Calculated properties

RPBE-D3//r²SCAN+rVV10 run on GaMe3 adsorbed on hydroxylated bixbyite Y2O3(111), with 3.1 bridging OH per nm², adsorbed without dissociation, 0.52/nm² (remark: not checked against measurements) finished: adsorption energy (negative if bound) = -1.60 eV
HSE06-D3//r²SCAN+rVV10 run on MoF6 adsorbed on bare rutile-phase TiO2(110), adsorbed without dissociation, 0.87/nm² (remark: not checked against measurements; the gap nearly closes, so it's sensitive to the cell and method; depends on the slab's thickness; at best metastable, as a reacted form is lower in r2SCAN+rVV10) finished: adsorption energy (negative if bound) = -0.83 eV
rev-vdW-DF2 run on HCl on clean Re(0001), adsorbed without dissociation, 0.95/nm² (remark: the same calculation in r2SCAN+rVV10 missed its lab check; at best metastable, as a reacted form is lower in r2SCAN+rVV10) finished: adsorption energy (negative if bound) = -0.32 eV
r²SCAN+rVV10//rev-vdW-DF2 run on NH3* on Hf/N-terminated HfN(100) (remark: the same calculation in rev-vdW-DF2 missed its lab check; the program warned about an electronic state) finished: adsorption energy (negative if bound) = -1.17 eV
ωB97M-V//r²SCAN+rVV10 run on HexSH adsorbed on amorphous Si2N2O with 1.7 NH2, 3.4 OH and 3.4 NH per nm², adsorbed without dissociation, 0.85/nm² (remark: not checked against measurements; one small patch, and a learned potential made the glass; the surface is metastable, as it has a lower form) finished: adsorption energy (negative if bound) = -0.82 eV
r²SCAN+rVV10 run on SiMe3F adsorbed on bare C54-TiSi2(001), coverage 0.64 per nm², intact (remark: not checked against measurements; the thin slab distorts; the surface is metastable, as it has a lower form; at best metastable, as a reacted form is lower in r2SCAN+rVV10) finished: adsorption energy (negative if bound) = -0.95 eV
HSE06-D3//r²SCAN+rVV10 run on octafluorocyclobutane adsorbed on Si0.5Ge0.5(100), with OH on each dimer's Si and H on its Ge, on alternate sides of the row, adsorbed without dissociation, 0.82/nm² (remark: not checked against measurements; one random arrangement of the alloy) finished: adsorption energy (negative if bound) = -0.32 eV
RPBE-D3//r²SCAN+rVV10 run on atomic nitrogen on the bare In0.5Ga0.5As(110) surface, coverage of 0.69 nm⁻² (remark: the same calculation in r2SCAN+rVV10 missed its lab check; the alloy is an ordered stand-in; a bond of the surface opens) finished: adsorption energy (negative if bound) = -3.15 eV, adsorption energy (against half a free N2 molecule) = 1.91 eV
HSE06-D3//r²SCAN+rVV10 run on AlEt3 adsorbed on hydroxylated monoclinic HfO2(-111), with 2.3 terminal OH, 2.3 bridging OH and 2.3 H2O per nm², coverage 0.76 per nm², intact (remark: not checked against measurements; counts from the monomer, though the vapour can be largely dimers; a bond of the surface opens) finished: adsorption energy (negative if bound) = -1.96 eV
rev-vdW-DF2 run on MoO2Cl on the Mo/Si-terminated (110) surface of tetragonal MoSi2 (remark: this method missed its lab check) finished: adsorption energy (negative if bound) = -4.47 eV, formation energy (against Mo(s), HCl(g), H2O(g) and H2(g)) = -2.70 eV
optB88-vdW//rev-vdW-DF2 run on PF3 adsorbed on aluminum-terminated RuAl(100) after deposition of 7.4 at./nm² of aluminum, slab area 1.07 × 10⁻¹⁴ cm² per cell (remark: the same calculation in rev-vdW-DF2 missed its lab check on clean surfaces) finished: adsorption energy (negative if bound) = -0.68 eV
RPA+rSE@PBEsol//r²SCAN+rVV10 run on AlMe2Cl adsorbed on α-cristobalite SiO2(101) with 4.9 Si-CH3 per nm², adsorbed without dissociation, 0.61/nm² (remark: not checked against measurements; counts from the monomer, though the vapour can be largely dimers) finished: adsorption energy (negative if bound) = -0.45 eV
rev-vdW-DF2 run on H2 adsorbed on Ru(0001) precovered with 5.9 C2H5 per nm², 1.02 nm² cell (remark: this method missed its lab check on clean surfaces; a stray imaginary mode, so a lower structure may lie near; an adsorbed state may be short-lived) finished: adsorption energy (negative if bound) = -0.07 eV
HSE06-D3//r²SCAN+rVV10 run on H2O adsorbed on fluorinated wurtzite ZnO(0001), with 5.6 bridging F per nm², coverage 0.92 per nm², intact (remark: not checked against measurements; the slab has an unscreened polarization field; a bond of the surface opens) finished: adsorption energy (negative if bound) = -1.08 eV
RPBE-D3//r²SCAN+rVV10 run on TiCl4 on free-standing monolayer MoS2 with 1/16 of the top-layer S atoms removed, adsorbed without dissociation, 0.72/nm² (remark: not checked against measurements) finished: adsorption energy (negative if bound) = -0.54 eV
RPA@PBEsol//r²SCAN+rVV10 run on AlCl3 on Si(110) terminated by one H atom per surface Si atom, adsorbed without dissociation, 0.80/nm² (remark: not checked against measurements; counts from the monomer, though the vapour can be largely dimers) finished: adsorption energy (negative if bound) = -0.49 eV
RPBE//rev-vdW-DF2 run on ScCl3 adsorbed on Al/Sc-terminated Al3Sc(111) precovered with 10.3 Sc per nm², 1.16 nm² cell (remark: the same calculation in rev-vdW-DF2 missed its lab check on clean surfaces; it may split as it lands) finished: adsorption energy (negative if bound) = -3.52 eV, change in adsorption energy from the clean surface (positive if weaker) = -1.70 eV
ωB97M-V//r²SCAN+rVV10 run on SiCl4 adsorbed on 4H-SiC(000-1) with monolayer H termination of the top C atoms, adsorbed without dissociation, 1.02/nm² (remark: not checked against measurements) finished: adsorption energy (negative if bound) = -0.42 eV
r²SCAN+rVV10//rev-vdW-DF2 run on Mo(PF3)6 on the (110) surface of molybdenum (remark: the same calculation in rev-vdW-DF2 missed its lab check) finished: adsorption energy (negative if bound) = -0.66 eV, formation energy (against Mo(s), HF(g), PH3(g) and H2(g)) = -13.41 eV
r²SCAN+rVV10 run on CO adsorbate on the Ti-terminated face of bare TiN(111), adsorbed without dissociation, 1.08/nm² (remark: this method missed its lab check; the slab's magnetism is unchecked; the slab's magnetism is probably much exaggerated) finished: adsorption energy (negative if bound) = -3.35 eV
rev-vdW-DF2 run on H2* on Co/Si-terminated CoSi(100) (remark: this method missed its lab check) finished: adsorption energy (negative if bound) = -0.66 eV
ωB97M-V//r²SCAN+rVV10 run on Hf(NMe2)4 adsorbed on bare β-Si3N4(0001), adsorbed without dissociation, 0.67/nm² (remark: not checked against measurements; partly dissociated, with a bond stretched by over 18%; the surface is metastable, as it has a lower form) finished: adsorption energy (negative if bound) = -9.31 eV
HSE06-D3//r²SCAN+rVV10 run on V(NMe2)4 adsorbed on hydroxylated α-Al2O3(0001), with 15.3 bridging OH per nm², coverage 0.73 per nm², intact (remark: not checked against measurements) finished: adsorption energy (negative if bound) = -0.88 eV
r²SCAN+rVV10 run on TaF5 adsorbed on the clean NiSi(010) surface, indexed in the Pnma setting with b shortest, adsorbed without dissociation, 0.89/nm² (remark: not checked against measurements; partly dissociated, with a bond stretched by over 18%; the thin slab distorts; counts from the monomer, though the vapour can be largely dimers; at best metastable, as a reacted form is lower in r2SCAN+rVV10) finished: adsorption energy (negative if bound) = -1.59 eV
rev-vdW-DF2 run on Al(N(CH3)2)Cl2 fragment on the aluminum-terminated Al3Ta(110) surface (remark: this method missed its lab check) finished: adsorption energy (negative if bound) = -2.74 eV, formation energy (against Al(s), CH4(g), NH3(g), HCl(g) and H2(g)) = -3.28 eV
vdW-DF2 run on Al(NEt2)3 adsorbed on bare Cu(111), coverage 0.67 per nm², intact (remark: the same calculation in r2SCAN+rVV10 missed its lab check; counts from the monomer, though the vapour can be largely dimers) finished: adsorption energy (negative if bound) = -0.70 eV
rev-vdW-DF2//r²SCAN+rVV10 run on N2O adsorbed on fluorinated β-Ga2O3(010) with 2.9 terminal and 8.7 bridging F per nm², adsorbed without dissociation, 0.73/nm² (remark: not checked against measurements; the surface is metastable, as it has a lower form) finished: adsorption energy (negative if bound) = -0.45 eV
r²SCAN+rVV10 run on NMe3 adsorbed on bare Ge(100), with buckled dimers (p(2×2)), coverage 0.78 per nm², intact (remark: this method missed its lab check) finished: adsorption energy (negative if bound) = -1.56 eV
rev-vdW-DF2 run on Al(CH3)ClF* on Al/Ir-terminated IrAl(110) (remark: this method missed its lab check) finished: adsorption energy (negative if bound) = -2.07 eV, formation energy (against Al(s), CH4(g), HCl(g), HF(g) and H2(g)) = -3.86 eV
rev-vdW-DF2 run on Pt(MeCp)Me3 adsorbed on bare W(110), adsorbed without dissociation, 0.88/nm² (remark: the same calculation in r2SCAN+rVV10 missed its lab check; partly dissociated, with a bond stretched by over 18%; at best metastable, as a reacted form is lower in r2SCAN+rVV10) finished: adsorption energy (negative if bound) = -2.30 eV
r²SCAN+rVV10//rev-vdW-DF2 run on CH2CNH on the (111) surface of rhodium (remark: the same calculation in rev-vdW-DF2 missed its lab check; the slab's lower magnetic state isn't used) finished: adsorption energy (negative if bound) = -2.70 eV, formation energy (against CH4(g), NH3(g) and H2(g)) = 2.07 eV
rev-vdW-DF2 run on cyclo[C(CHCH3)CHCHCHCH] adsorbed on Al/Co-terminated CoAl(110) (remark: this method missed its lab check) finished: adsorption energy (negative if bound) = -2.40 eV, formation energy (against CH4(g) and H2(g)) = 5.87 eV